Computed values

Y3O [P6322], neutral N interstitial (N_i), simulation box of 24 atoms by hybrid DFT (HSE06) => mean density of states in a window of roughly ±0.4 eV centred on EF 0.881 states/eV per atom
Ir2Cu3Al5 [C2/m], neutral Al-on-Ir antisite, 30-atom cell by DFT (PBEsol) => mean density of states in a window of roughly ±0.4 eV centred on EF 0.275 states/eV per atom